Computed values

SrAgGaSn2 (space group #119); r²SCAN; (ρλ)_max (worst transport axis) 39.7 ×10⁻¹⁶ Ω m²
NiRh4Cu (space group P4/mmm); r²SCAN; (ρλ)_max (worst transport axis) 7.02 ×10⁻¹⁶ Ω m²; spin polarisation of the current -7 %
BaSc4Zn5 (space group #123); r²SCAN; (ρλ)_max (worst transport axis) 36.8 ×10⁻¹⁶ Ω m²
NbV5Mo2 (space group I4/mmm); r²SCAN; (ρλ)_max (worst transport axis) 5.89 ×10⁻¹⁶ Ω m²; spin polarisation of the current 4 %